DFT results

Calculations on hexagonal ordered MnSb0.5As0.5 (No. 187) with DFT-PBEsol (remark: doubtful: it includes the strain energy of another functional's geometry) yield a mixing energy relative to MnSb and MnAs in the P63/mmc structure of 34.12 meV atom⁻¹.